DFT results

When LaB2C4 (space group Pm) is calculated with r2SCAN, the magnetization M is 0.0 μ_B/atom.

When cubic perovskite cesium trichlorostannate is calculated with r2SCAN+rVV10, the min. optical phonon freq. is -58 cm^-1 and the top of the phonon spectrum at Γ with the LO–TO correction applied is 224 cm^-1.

We ran r2SCAN on zinc tungstate (space group P2/c) and found that its r2SCAN high-frequency relative permittivity is 4.94.

We ran HSE06 on Ga4(NH3)(NH2)Cl9 (space group P1) and found that its calculated band gap Eg is 5.2 eV.

We ran r2SCAN on RbCuPdTe5 (space group P21/m) and found that its crystal density is 5.69 g/cm^3, its E_compound − E_competing phases is -4 meV atom⁻¹ and its cohesive energy of the solid is 2.94 eV atom⁻¹.

We ran r2SCAN+rVV10 with independent particles and r2SCAN+rVV10's gap on RbK2As (space group Fm-3m) and found that its electronic contribution to the relative permittivity at the independent-particle level is 6.21 and its variation of the optical absorption onset with polarisation is 0.00 eV.

We ran r2SCAN+rVV10 on BaSrTiSnO6 (space group F-43m) and found that its crystal density is 6.26 g/cm^3, its E_compound − E_competing phases is 19 meV atom⁻¹ and its cohesive energy of the solid is 5.99 eV atom⁻¹.

When Cd2Ge3O8 (space group C2/m) is calculated with HSE06, the calculated minimum direct band gap is 3.68 eV.